Computed values

K6Fe2O5 [Cm, no. 8], under uniaxial strain of -0.8% in the [001] direction; HSE (remark: doubtful: the cell may not be fully relaxed); cell length a 6.919 angstrom; unit-cell edge length b 11.50 angstrom; nearest-neighbor distance averaged over all atoms 2.232 angstrom; shortest O–neighbor distance in the first coordination shell 1.848 angstrom; maximum first-shell bond length around oxygen 1.887 angstrom; mean lateral strain ε_lat 0.180 %
Zn8S5Se2Te [P3m1, no. 156]; GGA-PBEsol; ΔHf -0.70 eV per atom
Ga5AlN3As3 [P3m1, no. 156]; r²SCAN; ΔHf -0.27 eV per atom
Ni5AgCu4Sb2 [Cm]; MACE-MPA-0 (machine-learned potential) (remark: without LO-TO splitting); highest-frequency Γ mode without LO–TO splitting 220 cm-1
MnCo2Pt9 [P4/mmm, no. 123]; PET-OMat-S (machine-learned potential); bulk modulus B 206 GPa
Mg2LaTaO6 [R-3, no. 148], under uniaxial strain of +1% in the [11-20] direction; GGA-PBEsol (remark: doubtful); me* 1.02 m0
Ni2RuTaO6 [R3, no. 146]; HSE; largest local magnetic moment (spin contribution) 1.726 Bohr magnetons
Na2CoS2 [Ibam]; HSE (remark: doubtful: it relaxed to a cell whose proportions differ from the given one's by over 8%); ΔHf -1.08 eV per atom
CoPt6Sn [P4/mmm, no. 123], (001) plane strained biaxially by +2%; N12; net magnetization 0.41 μB/atom
MgGa2GeN4 [Pmm2]; HSE; calculated band-gap energy 2.32 eV
TiCr2S6 [C2/m, no. 12], under uniaxial strain of -1.5% in the [010] direction; TASK; net magnetization 0.47 μB/atom
BaAg2SiO3Se [Cmm2, no. 35]; HSE; calculated band-gap energy 1.34 eV